crystal, case, theory, remark, heat of reaction ΔH at 298 K [kJ/mol], "reaction Gibbs free energy (T = 100 °C, p = 1 bar) [kJ/mol]", "reaction Gibbs free energy (T = 200 °C, p = 1 bar) [kJ/mol]", "reaction Gibbs free energy (T = 300 °C, p = 1 bar) [kJ/mol]", "reaction Gibbs free energy (T = 400 °C, p = 1 bar) [kJ/mol]"
gas-phase abstraction Sc(Me-amd)Cp2 + H → Sc(CH3NC(CH2)NCH3)Cp2 + H2, "Me-amd: N,N'-dimethylacetamidinate", ωB97M-V//ωB97X-D3(BJ), this method missed its lab check on transition metals' reaction enthalpies, -26.4, -29.4, -30.8, -32.5, -34.3